{"formula": "Cr₄OsGaC₂", "sg": "Pmmn", "case": "non-spin-polarized", "xc": "r2SCAN", "calculated energy band gap [eV]": 0.0}
{"formula": "Sc₂Co₃Ru", "sg": "P6₃/mmc", "xc": "r2SCAN", "largest local moment [μ_B]": 1.71, "spontaneous magnetization [T]": 0.57, "magnitude of the spin polarization at the Fermi level [%]": 50, "energy of the lowest non-ferromagnetic order relative to the ferromagnetic state [meV per magnetic atom]": 7}
{"formula": "Y₂Nb₂C₃", "sg": "R3̄m", "xc": "r2SCAN", "ΔHf [eV atom⁻¹]": -0.5}
{"formula": "Ca₂PbI₆", "sg": "R3̄m", "xc": "HSE06", "calculated minimum direct band gap [eV]": 3.33}